Computed values

1. ligand-transfer intermediate in the gas-phase reaction CoCl2 + Al(CH3)3 → Co(CH3)Cl + Al(CH3)2Cl, quartet, with both the old and the new bonds: ωB97X-D3(BJ) net spin population on the first reactant fragment 2.82
2. transition state of the gas-phase abstraction reaction between PtCl2(CO)2 and SiH3 to give PtCl(CO)2 and SiH3Cl, via the spin-doublet route: ωB97X-D3(BJ) net spin population on the first reactant fragment 0.89
3. pre-reaction complex of the gas-phase addition MoOCl3 + BH3 → MoH(BH2O)Cl3, doublet spin state: ωB97X-D3(BJ) net spin population on the first reactant fragment 0.98
4. saddle point for the gas-phase MoO2Br2 + HCHO → Mo(HCOO)(OH)Br2 addition, S = 1 pathway, step 1 of 2: ωB97X-D3(BJ) net spin population on the first reactant fragment 1.88
5. the reactant complex of the gas-phase ligand exchange MoOCl3 + BH3 → MoH(O)Cl2 + BH2Cl, doublet: ωB97X-D3(BJ) net spin population on the first reactant fragment 0.99
6. the product complex of the gas-phase oxygen transfer Ir(EtCp) + N2O → IrO(EtCp) + N2, triplet: ωB97X-D3(BJ) net spin population on the first reactant fragment 1.01
7. TS(WCl5 + SiH2Cl2 → W(SiHCl2)Cl4 + HCl, gas-phase silylation), via the spin-doublet route: ωB97X-D3(BJ) net spin population on the first reactant fragment 0.96
8. product complex of the gas-phase abstraction Co(tmeda)Cl2 + SiH3 → Co(tmeda)Cl + SiH3Cl, triplet; tmeda: tetramethylethylenediamine: ωB97X-D3(BJ) (remark: spin-contaminated) net spin population on the first reactant fragment 2.02
9. transition state of the gas-phase abstraction reaction between CoCl2 and CH3 to give CoCl and CH3Cl, reaction in the triplet state: ωB97X-D3(BJ) net spin population on the first reactant fragment 2.02
10. the product complex of the gas-phase ligand exchange IrF6 + AlH(CH3)2 → IrHF5 + Al(CH3)2F, quartet: ωB97X-D3(BJ) net spin population on the first reactant fragment 2.04
11. transition state of the gas-phase ligand exchange WH2Cp2 + AlH3 → WH3Cp + AlH2Cp, S = 1 pathway, step 1 of 2: ωB97X-D3(BJ) net spin population on the first reactant fragment 1.94
12. the reactant complex of the gas-phase abstraction SiH3N(CH3)2 + Cl → SiH3N(CH2)(CH3) + HCl, doublet: ωB97X-D3(BJ) net spin population on the first reactant fragment 0.48